First-principles data

clean W(110), reaction Mo(cht)(CO)3 → Mo(cht)(CO)2* + CO* (Mo(cht)(CO)3 = tricarbonyl(cycloheptatriene)molybdenum) at a full inhibitor layer of acetic acid (bound by AcOH → C2H3O2* + ½ H2; 7.4 per nm²), less one molecule per cell,, 1.48 nm² cell, gas at 10 Pa / transition-state theory on rev-vdW-DF2//r2SCAN+rVV10 (remark: not checked against measurements; a lower path may exist; an unconfirmed saddle; with estimated vibrations) / log10 of net reaction events per site per second at 150 °C, disregarding competing reactions: -22.3 / log10 of net reaction events per site per second at 250 °C, disregarding competing reactions: -18.9 / log10 of net reaction events per site per second at 350 °C, disregarding competing reactions: -16.6
clean Ru(0001), reaction Ru(cymene)(chd) → C16H21Ru* + H* (by C-H scission; Ru(cymene)(chd) = (1,3-cyclohexadiene)(p-cymene)ruthenium) at a full inhibitor layer of aniline (bound by aniline → C6H6N* + ½ H2; 1.9 per nm²), less one molecule per cell,, 1.57 nm² cell, gas at 10 Pa / transition-state theory on optB88-vdW//r2SCAN+rVV10 (remark: not checked against measurements; a higher saddle may lie on the way; assumes that the H is carried off; crowded by its periodic images; with estimated vibrations) / log10 of net reaction events per site per second at 150 °C, disregarding competing reactions: 4.2 / log10 of net reaction events per site per second at 250 °C, disregarding competing reactions: 4.1 / log10 of net reaction events per site per second at 350 °C, disregarding competing reactions: 4.1
amorphous MoO3 with 4.1 OH per nm² (a model of molybdenum's native oxide), reaction O-H* + Hf(NMe2)4 → O-Hf(NMe2)3* + HNMe2 (Hf(NMe2)4 = tetrakis(dimethylamido)hafnium) at a full inhibitor layer of (dimethylamino)trimethylsilane (bound by SiMe3(NMe2) + H* → SiC3H9* + C2H7N; 2.7 per nm²), 1.46 nm² cell, gas at 10 Pa / transition-state theory on optB88-vdW//r2SCAN+rVV10 (remark: not checked against measurements; a surface atom is drawn up, over an unknown barrier; from a constrained structure, not a true saddle; may be too low, as electrons probably enter the slab's coarsely sampled conduction band; one patch of a glass that a learned potential made; the top may be a constrained point on the way into the layer; with estimated vibrations) / log10 of net reaction events per site per second at 150 °C, disregarding competing reactions: -1.8 / log10 of net reaction events per site per second at 250 °C, disregarding competing reactions: -2.2 / log10 of net reaction events per site per second at 350 °C, disregarding competing reactions: -2.4
clean Cu(111), reaction Zr(NMe2)4 → Zr(NMe2)3* + NMe2* (Zr(NMe2)4 = tetrakis(dimethylamido)zirconium) at a full inhibitor layer of acetylacetone (enol) (bound by Hacac → C5H7O2* + ½ H2; 2.7 per nm²), less one molecule per cell,, 1.48 nm² cell, gas at 10 Pa / transition-state theory on optB88-vdW//r2SCAN+rVV10 (remark: not checked against measurements; the inhibitors move aside, over an unknown barrier; the product can fall back, so it assumes a further step that takes 1 s; with estimated vibrations) / log10 of net reaction events per site per second at 150 °C, disregarding competing reactions: -10.3 / log10 of net reaction events per site per second at 250 °C, disregarding competing reactions: -11.7 / log10 of net reaction events per site per second at 350 °C, disregarding competing reactions: -12.6
clean Mo(110), reaction SiMe2(nOct)(NMe2) → SiMe2(nOct)* + NMe2* (SiMe2(nOct)(NMe2) = (dimethylamino)dimethyl(octyl)silane), 1.54 nm² cell, gas at 10 Pa / transition-state theory on r2SCAN+rVV10 (remark: this method missed its lab check on sticking probabilities; crowded by its periodic images; the product can fall back, so it assumes a further step that takes 1 s; with estimated vibrations) / log10 of net reaction events per site per second at 150 °C, disregarding competing reactions: 4.2 / log10 of net reaction events per site per second at 250 °C, disregarding competing reactions: 4.1 / log10 of net reaction events per site per second at 350 °C, disregarding competing reactions: 3.5 / log10 of net reaction events per site per second at 450 °C, disregarding competing reactions: 1.3
β-Si3N4(0001) with 6.0 OH/nm² and 6.0 NH/nm², reaction RuCpEt(CO)2 → Ru(C5H5)Et(CO)* + CO (RuCpEt(CO)2 = dicarbonyl(cyclopentadienyl)(ethyl)ruthenium), 1.50 nm² cell, gas at 10 Pa / transition-state theory on ωB97M-V//r2SCAN+rVV10 (remark: r2SCAN+rVV10 missed its lab check on sticking probabilities; the slab has a lower form; with estimated vibrations) / log10 of net reaction events per site per second at 150 °C, disregarding competing reactions: -16.9 / log10 of net reaction events per site per second at 250 °C, disregarding competing reactions: -13.9 / log10 of net reaction events per site per second at 350 °C, disregarding competing reactions: -11.8 / log10 of net reaction events per site per second at 450 °C, disregarding competing reactions: -10.3
amorphous SiO2 with 4.1 OH per nm², reaction O-H* + HfCp(OMe)3 → O-Hf(C5H5)(OMe)2* + MeOH (HfCp(OMe)3 = (cyclopentadienyl)trimethoxohafnium) at a full inhibitor layer of (dimethylamino)trimethylsilane (bound by SiMe3(NMe2) + H* → SiC3H9* + C2H7N; 2.8 per nm²), less one molecule per cell,, 1.45 nm² cell, gas at 10 Pa / transition-state theory on ωB97M-V//r2SCAN+rVV10 (remark: not checked against measurements; one patch of a glass that a learned potential made; the slab has a lower form; with estimated vibrations) / log10 of net reaction events per site per second at 150 °C, disregarding competing reactions: 3.4 / log10 of net reaction events per site per second at 250 °C, disregarding competing reactions: 1.8 / log10 of net reaction events per site per second at 350 °C, disregarding competing reactions: 0.7
hydroxylated monoclinic ZrO2(-111), with 4.5 bridging OH per nm², reaction O-H* + HfI4 → O-HfI3* + HI, 1.33 nm² cell, gas at 10 Pa / transition-state theory on ωB97M-V//r2SCAN+rVV10 (remark: r2SCAN+rVV10 missed its lab check on sticking probabilities; a lower path may exist; includes a rearrangement of the surface; other bonds change too) / log10 of net reaction events per site per second at 150 °C, disregarding competing reactions: -3.6 / log10 of net reaction events per site per second at 250 °C, disregarding competing reactions: 0.0 / log10 of net reaction events per site per second at 350 °C, disregarding competing reactions: 2.5 / log10 of net reaction events per site per second at 450 °C, disregarding competing reactions: 3.7
a-Al2O3 (7.2 OH/nm²), reaction WCl5 → WCl4* + Cl*, 1.11 nm² cell, gas at 10 Pa / transition-state theory on optB88-vdW//r2SCAN+rVV10 (remark: r2SCAN+rVV10 missed its lab check on sticking probabilities; a higher saddle may lie on the way; an unconfirmed saddle; includes a surface proton's move; one patch of a glass that a learned potential made; other bonds change too; the adsorbed molecule has a nearly broken bond; the product can fall back, so it assumes a further step that takes 1 s; the product is barely a minimum; the slab has a lower form; with estimated vibrations) / log10 of net reaction events per site per second at 150 °C, disregarding competing reactions: -5.6 / log10 of net reaction events per site per second at 250 °C, disregarding competing reactions: -4.4 / log10 of net reaction events per site per second at 350 °C, disregarding competing reactions: -3.6 / log10 of net reaction events per site per second at 450 °C, disregarding competing reactions: -3.9
TiN(100) (clean surface), reaction RuO4 → RuO3* + O* at a full inhibitor layer of butanethiol (bound by BuSH → C4H9S* + ½ H2; 5.6 per nm²), 1.78 nm² cell, gas at 10 Pa / transition-state theory on rev-vdW-DF2//r2SCAN+rVV10 (remark: not checked against measurements; a surface atom is drawn up, over an unknown barrier; from a constrained structure, not a true saddle; other bonds change too; the inhibitors move aside, over an unknown barrier; the reference layer relaxed to a lower form; the top may be a constrained point on the way into the layer; with estimated vibrations) / log10 of net reaction events per site per second at 150 °C, disregarding competing reactions: -13.5 / log10 of net reaction events per site per second at 250 °C, disregarding competing reactions: -10.8 / log10 of net reaction events per site per second at 350 °C, disregarding competing reactions: -8.9
a-Ta2O5 (4.7 OH/nm²), reaction [C2H5O]* + Ru(tmm)(CO)3 → [C2H5O]Ru(tmm)(CO)2* + CO (Ru(tmm)(CO)3 = tricarbonyl(trimethylenemethane)ruthenium) at a full inhibitor layer of ethanol (bound by EtOH + OH* → C2H5O* + H2O; 4.7 per nm²), 1.27 nm² cell, gas at 10 Pa / transition-state theory on ωB97M-V//r2SCAN+rVV10 (remark: not checked against measurements; from a constrained structure, not a true saddle; one patch of a glass that a learned potential made; the slab has a lower form; the true top may be higher; with estimated vibrations) / log10 of net reaction events per site per second at 150 °C, disregarding competing reactions: -19.6 / log10 of net reaction events per site per second at 250 °C, disregarding competing reactions: -16.0 / log10 of net reaction events per site per second at 350 °C, disregarding competing reactions: -13.5
amorphous HfO2 with 6.7 OH per nm², reaction O-[C6H11]* + Hf(NMe2)4 → O-Hf(NMe2)3* + [C6H11]NMe2 (Hf(NMe2)4 = tetrakis(dimethylamido)hafnium) at a full inhibitor layer of 3-hexyne (bound by hexyne + H* → C6H11*; 2.5 per nm²), 1.19 nm² cell, gas at 10 Pa / transition-state theory on HSE06-D3(BJ)//r2SCAN+rVV10 (remark: not checked against measurements; an unconfirmed saddle; one patch of a glass that a learned potential made; the separated products may be too high; with estimated vibrations) / log10 of net reaction events per site per second at 150 °C, disregarding competing reactions: -18.6 / log10 of net reaction events per site per second at 250 °C, disregarding competing reactions: -16.3 / log10 of net reaction events per site per second at 350 °C, disregarding competing reactions: -14.7
Si(100)-(2×1):H with one H per dimer atom, reaction [C4H9O3P]H* + Hf(NMe2)4 → [C4H9O3P]Hf(NMe2)3* + HNMe2 (Hf(NMe2)4 = tetrakis(dimethylamido)hafnium) at a full inhibitor layer of butylphosphonic acid (bound by BuPO3H2 + H* → PC4H10O3* + H2; 5.1 per nm²), 1.18 nm² cell, gas at 10 Pa / transition-state theory on optB88-vdW//r2SCAN+rVV10 (remark: not checked against measurements; from a constrained structure, not a true saddle; the final products' energy is unknown; with estimated vibrations) / log10 of net reaction events per site per second at 150 °C, disregarding competing reactions: -47.3 / log10 of net reaction events per site per second at 250 °C, disregarding competing reactions: -39.3 / log10 of net reaction events per site per second at 350 °C, disregarding competing reactions: -33.8
clean Co(0001), reaction MoO2Cl2 → MoOCl2* + O* at a full inhibitor layer of ethanol (bound by EtOH → C2H5O* + ½ H2; 5.4 per nm²), less one molecule per cell,, 1.47 nm² cell, gas at 10 Pa / transition-state theory on r2SCAN+rVV10 (remark: not checked against measurements; no saddle was found; the product can fall back, so it assumes a further step that takes 1 s; the products lie above the transition state; the reference layer relaxed to a lower form; with estimated vibrations) / log10 of net reaction events per site per second at 250 °C, disregarding competing reactions: -10.6 / log10 of net reaction events per site per second at 400 °C, disregarding competing reactions: -8.3 / log10 of net reaction events per site per second at 550 °C, disregarding competing reactions: -6.8
bare Ir(111), reaction aniline → NHPh* + H* (by N-H scission), 1.02 nm² cell, gas at 10 Pa / transition-state theory on optB88-vdW//r2SCAN+rVV10 (remark: r2SCAN+rVV10 missed its lab check on sticking probabilities; assumes that the H is carried off) / log10 of net reaction events per site per second at 150 °C, disregarding competing reactions: 3.5 / log10 of net reaction events per site per second at 250 °C, disregarding competing reactions: 4.3 / log10 of net reaction events per site per second at 350 °C, disregarding competing reactions: 4.3 / log10 of net reaction events per site per second at 450 °C, disregarding competing reactions: 4.3
amorphous WO3 with 4.1 OH per nm² (a model of tungsten's native oxide), reaction O-H* + Ru(EtCp)2 → O-Ru(EtCp)* + EtCpH (Ru(EtCp)2 = bis(ethylcyclopentadienyl)ruthenium) at a full inhibitor layer of bis(dimethylamino)dimethylsilane (bound by SiMe2(NMe2)2 + 2 H* → SiC4H13N* + C2H7N; 2.0 per nm²), less one molecule per cell,, 1.46 nm² cell, gas at 10 Pa / transition-state theory on rev-vdW-DF2//r2SCAN+rVV10 (remark: not checked against measurements; from a constrained structure, not a true saddle; one patch of a glass that a learned potential made; with estimated vibrations) / log10 of net reaction events per site per second at 150 °C, disregarding competing reactions: -13.7 / log10 of net reaction events per site per second at 250 °C, disregarding competing reactions: -11.3 / log10 of net reaction events per site per second at 350 °C, disregarding competing reactions: -9.7
amorphous TiO2 with 4.1 OH per nm², reaction [C6H6N]* + HfCl4 → Cl* + [C6H6N]HfCl3 at a full inhibitor layer of aniline (bound by aniline + OH* → C6H6N* + H2O; 2.7 per nm²), less one molecule per cell,, 1.46 nm² cell, gas at 10 Pa / transition-state theory on r2SCAN+rVV10 (remark: not checked against measurements; in the adsorbed product the ligand only bridges to the surface; no saddle was found; one patch of a glass that a learned potential made; the product can fall back, so it assumes a further step that takes 1 s; the products lie above the transition state; with estimated vibrations) / log10 of net reaction events per site per second at 150 °C, disregarding competing reactions: -12.4 / log10 of net reaction events per site per second at 250 °C, disregarding competing reactions: -7.6 / log10 of net reaction events per site per second at 350 °C, disregarding competing reactions: -3.3
bare C54-TiSi2(001), reaction MoO2Br2 → MoOBr2* + O*, 1.57 nm² cell, gas at 10 Pa / transition-state theory on optB88-vdW//r2SCAN+rVV10 (remark: r2SCAN+rVV10 missed its lab check on sticking probabilities; a higher saddle may lie on the way; includes a rearrangement of the surface; other bonds change too; the product can fall back, so it assumes a further step that takes 1 s; the slab has a lower form; with estimated vibrations) / log10 of net reaction events per site per second at 150 °C, disregarding competing reactions: -0.7 / log10 of net reaction events per site per second at 250 °C, disregarding competing reactions: -0.3 / log10 of net reaction events per site per second at 350 °C, disregarding competing reactions: -0.1 / log10 of net reaction events per site per second at 450 °C, disregarding competing reactions: 0.0
disordered RuO2 layer on Ru(0001), with 3.8 OH per nm² (a model of ruthenium's native oxide), reaction O-H* + HfCl4 → O-HfCl3* + HCl at a full inhibitor layer of acetylacetone (enol) (bound by Hacac + OH* → C5H7O2* + H2O; 2.5 per nm²), less one molecule per cell,, 1.57 nm² cell, gas at 10 Pa / transition-state theory on rev-vdW-DF2//r2SCAN+rVV10 (remark: not checked against measurements; an unconfirmed saddle; its electronic state is in doubt; one patch of a glass that a learned potential made; with estimated vibrations) / log10 of net reaction events per site per second at 150 °C, disregarding competing reactions: 4.2 / log10 of net reaction events per site per second at 250 °C, disregarding competing reactions: 4.1 / log10 of net reaction events per site per second at 350 °C, disregarding competing reactions: 4.1
Cu2O(100) with 5.6×10¹⁴ cm⁻² bridging OH (copper native oxide model), reaction Ru(tmm)(CO)3 → Ru(tmm)(CO)2* + CO (Ru(tmm)(CO)3 = tricarbonyl(trimethylenemethane)ruthenium) at a full inhibitor layer of aniline (bound by aniline + OH* → C6H6N* + H2O; 4.2 per nm²), 1.43 nm² cell, gas at 10 Pa / transition-state theory on r2SCAN+rVV10 (remark: not checked against measurements; from a constrained structure, not a true saddle; the final products' energy is unknown; with estimated vibrations) / log10 of net reaction events per site per second at 150 °C, disregarding competing reactions: -45.8 / log10 of net reaction events per site per second at 250 °C, disregarding competing reactions: -37.3 / log10 of net reaction events per site per second at 350 °C, disregarding competing reactions: -31.5